Within rSCAN, orthorhombic Hf3NbCN2 (Imm2, no. 44) ([001] axis strained uniaxially by +1%) is found to have a mean density of states in a window of roughly ±0.2 eV centred on EF of 0.394 states/eV per atom. tetragonal WFeNi6 (P4/mmm, no. 123) (under an applied pressure of 10 GPa) was studied in PBEsol+DMFT, where its long-time d-shell moment in the paramagnet (maximum over sites) equals 2.598 Bohr magnetons and its max. d-shell μ_inst equals 2.765 Bohr magnetons.